Computed values

[AM05] ordered Cu2Sb0.5As0.5 (#99), neutral antimony monovacancy, 24-atom supercell: near-Fermi-level density of states (DOS, window half-width ≈ 0.4 eV) = 0.341 states/eV per atom
[rev-vdW-DF2] AuZn intermetallic (#194), (10-10)-oriented surface, 10.2 Å thick: near-Fermi-level density of states (DOS, window half-width ≈ 0.2 eV) = 0.165 states/eV per atom